r2SCAN+DMFT at 600 K with a fixed double counting, paramagnetic gives Fe2Pt3Si (C2/m) (double counting: fixed, bands: r2scan, kelvin: 600) a DMFT bandgap E$_g$ in the PM phase of 0.0 eV, a largest PM-state long-lived site magnetic moment along one axis calculated with DMFT of 2.53 Bohr magnetons and a maximum root-mean-square z component of the instantaneous local moment in DMFT of 2.75 Bohr magnetons.